First-principles data

1. Heusler Co₂MnGa, -1% biaxial strain in the (111) plane: N12 magnetic moment 1.0 μB per atom [observed: unstrained Co2MnGa (Fm-3m): saturation moment per atom = 1.02 μB]
2. Bi₂Se₂Te in Immm: PBEsol min. optical phonon freq. at Γ (imag. as negative) -27.21 1/cm
3. W₃VSi₂C₆ in P3m1, at 10 GPa: PBEsol mean atomic volume 11 Å^3/atom
4. BeMg3S4 in Cm: WC (remark: doubtful: it includes the strain energy of another functional's geometry) ΔEf -1.3 eV per atom
5. La4Pt4SbP3 in Imm2: HSE06 computed E_gap 0.0 eV
6. Ca₃CdRu₂Zn₆ in R3m: PET-OMAD-S (machine-learned potential) polycrystalline shear wave velocity 2.296 km s⁻¹, Debye temperature from elastic wave velocities 295.2 K
7. ScMo5 in P4/mmm: r2SCAN-L electronic density of states near the Fermi level (within about 0.2 eV) 0.795 states/eV per atom
8. Sc₂Ag₂C in R3̄m: r2SCAN mean atomic volume 17 Å^3/atom
9. Rb₂Ag₂TiSe₄ in C222: rMS-RPBEl mean atomic volume 31 Å^3/atom
10. Ca₂La₄CoNi₃ in Cm, +1% biaxial strain in the (001) plane: PET-OMat-S (machine-learned potential) min. optical phonon freq. at Γ (imag. as negative) 51.26 1/cm
11. ordered Cd₀.₇₅Zn₀.₂₅Pt in I4/mmm: PBEsol (remark: without LO-TO splitting) maximum zone-center phonon frequency (no LO-TO splitting) 194 1/cm
12. CsKCa₂As₂ in P4mm, on the lattice of CsKCa2P2: HSE06 computed E_gap 2.1 eV
13. Al₄InP₄Sb in I4̄: PET-MAD-S 1.6 (machine-learned potential) C44 50.94 GPa, highest phonon frequency at q = 0 for the cell used in the calculation 415.3 1/cm, ΔH_mix relative to In₅P₄Sb (I4̄) and Al₅P₄Sb (I4̄) 6.759 meV atom⁻¹, Hill-averaged Poisson ratio 0.263, HV (empirical estimate) 5.791 GPa, polycrystalline longitudinal sound velocity 5.950 km s⁻¹
14. Sr₂MnO₂Cl₂ in I4/mmm, -1.6% uniaxial strain along [001]: r2SCAN (remark: without LO-TO splitting) maximum zone-center phonon frequency (no LO-TO splitting) 487 1/cm
15. BiTeF in P6₃mc, +2% biaxial strain in the (0001) plane, other dimensions held: PBE0-1/3+SOC (remark: without LO-TO splitting) maximum zone-center phonon frequency (no LO-TO splitting) 208 1/cm
16. HfTiMnPd in P4mm: PBEsol min. optical phonon freq. at Γ (imag. as negative) 99.68 1/cm
17. Au3VSe4 in P-43m, +1.5% biaxial strain in the (110) plane: DSH computed lowest direct bandgap 1.860 eV
18. Ba₂Pd₂Si₃Ge₃ in C2: r2SCAN bulk modulus B 80 GPa
19. HgSiS in Pmn2₁: SCAN+rVV10 ΔEf -0.1 eV per atom
20. Ti₄C₂GeCd in P6̄m2: PBEsol (remark: without LO-TO splitting) maximum zone-center phonon frequency (no LO-TO splitting) 652 1/cm
21. CoNiW2As4 in P-3m1, on the lattice of CoNiW2P4: SevenNet-l3i5 (machine-learned potential) (remark: without LO-TO splitting) maximum zone-center phonon frequency (no LO-TO splitting) 292 1/cm
22. ZrGaTl₂ in I4/mmm: LDA+SOC computed E_gap 0.0 eV
23. NbPt in P4/mmm: HSE06 (remark: without LO-TO splitting) maximum zone-center phonon frequency (no LO-TO splitting) 192 1/cm
24. ScCuAg₂ in P4mm: HSE06 computed E_gap 0.0 eV